Computed values

Crystal; Space group; System; Functional; Remark; Result; observed
θ-TaN; P-6m2; (11-20) surface, 8.8 Å film; GGA-PBE; -; density of electronic states g(E) within roughly 0.2 eV on either side of the Fermi level 0.502 states/eV per atom; -
rhombohedral antimony telluride; R-3m, #166; neutral Sb_{Te} (6-fold site), biaxially strained by +2% in the (0001) plane, cell of 35 atoms; PBE+D3(BJ); -; calculated highest occupied to lowest unoccupied eigenvalue gap 0.000 eV; -
zinc-blende AlAs; F-43m; (110) surface, 4.1 Å film; LDA; -; calculated direct band gap 2.047 eV; bulk AlAs (F-43m): smallest direct gap 3.01 eV (300 K)
Al2PAs; R3m; Ge substituting for Al (next to 3 As and 1 P), under +0.5% of biaxial strain in the (0001) plane ({111} on the underlying cubic axes), 1 in 14; GGA-PBEsol; -; "cell parameter a 3.961 angstrom; unit-cell parameter c 19.26 angstrom; average distance from the dopant site to its 4 nearest neighbors 2.450 angstrom; per-atom volume change ΔV/V0 -0.150 %"; -
AsP; Cmc21, #36; -; LDA; doubtful: it includes the strain energy of another functional's geometry; ΔEf 0.1 eV per atom; -
FeNiB; Ima2, #46; -; LDA; -; net spin moment 0.8 μB per atom; -
Ta2Mo; Fmmm, #69; (0 0 1) facet, slab thickness = 6.8 Å; EAM (force field); -; surface energy γ 2.1 J m-2; -
Mg2Zn5O7; R3m, #160; neutral Va_{Zn} (site 3 of 5), 42-atom simulation cell; GGA-PBE; -; "average outward displacement of the defect's nearest neighbors 0.238 angstrom; maximum host-atom displacement 0.256 angstrom"; -
Zn4Se3Te; P1, #1; -; TASK; -; calculated VBM–CBM gap 2.5 eV; -
HfZrBr8; P2, #3; -; LDA; doubtful; direction-averaged hole mass mh (harmonic mean) 1.238 m_e; -
Mg5HgSTeSe4; Cm; -; GGA-PBEsol; -; "average bond length from Te to its 4 closest atoms 2.731 angstrom; average bond length from Se to its 4 closest atoms 2.599 angstrom"; -
SiGe2N4; P21/m, #11; (0 1 0) facet, slab thickness = 6.0 Å; HSE06@PBE; -; calculated VBM–CBM gap 2.7 eV; -
MoFe2Al; I4/mmm, #139; neutral Al_{Mo}, 32-atom supercell, referenced to the pure elements; r²SCAN; -; formation energy -0.3 eV; -
Ga2BAl3N6; P31m, #157; -; GGA-PBEsol; -; "cell parameter a 5.279 angstrom; unit-cell parameter c 4.901 angstrom"; -
β-Si3N4; P63/m; -; GGA-PBE; -; calculated VBM–CBM gap 4.3 eV; Si3N4 (amorphous): band gap 5.0 eV (stoichiometric)
yttrium nickel borocarbide; I4/mmm, #139; (1 0 0) facet, slab thickness = 5.3 Å; GGA-PBEsol; -; surface energy γ 2.5 J m-2; -
W4Se3Te5; Pm, #6; Sb_{Te} (site 4 of 5), dopant: Sb, 20%; rev-vdW-DF2; -; density of electronic states g(E) within roughly 0.4 eV on either side of the Fermi level 0.379 states/eV per atom; -
OsPtO4; Cmmm, #65; -; GGA-PBE; -; "cell parameter a 6.433 angstrom; b-axis lattice constant 6.442 angstrom; unit-cell parameter c 3.246 angstrom"; -
MgZn2S2Se; P3m1, #156; -; GGA-PBEsol; -; "cell parameter a 3.920 angstrom; unit-cell parameter c 9.643 angstrom; mass density 3.859 g/cm³; average distance from each atom to its closest neighbor 2.355 angstrom; minimum nearest-neighbour distance 2.316 angstrom"; -
potassium hexahydridoplatinate; Fm-3m, #225; neutral Va_{K}, 36-atom simulation cell; GGA-PBE; -; "net magnetic moment of the simulation cell (spin only) 1 μB; highest spin magnetic moment among all atomic sites 0.019 μB"; -
Sr2Pt2Cd; Immm; (100) surface, 9.1 Å film; r²SCAN; -; E_vac − EF 2.9 eV; -
ReSTe; P63mc, #186; 2D sheet, 1L nanosheet; LDA (VWN); -; density of electronic states g(E) within roughly 0.2 eV on either side of the Fermi level 0.730 states/eV per atom; -
ZrVP; Pnma, #62; -; GGA-PBE; doubtful: it includes the strain energy of another functional's geometry; ΔEf -1.1 eV per atom; -
Co4SiGe; Pmc21, #26; -; LDA; -; "density of electronic states g(E) within roughly 0.4 eV on either side of the Fermi level 1.056 states/eV per atom; near-EF spin polarization -2.66 %; highest spin magnetic moment among all atomic sites 0.104 μB"; -